First-principles data

Crystal & Case & Method & Remark & Energy change on moving the solute from a substitutional site in bulk RuAl to the segregation site [eV] \\
\hline
RuAl (CsCl prototype), Σ5 (310)[001] symmetric tilt GB, Mg on Ru site & substituting on the most open Ru site, one solute atom per 0.84 nm² & DFT-r2SCAN & not checked against measurements & -1.07 \\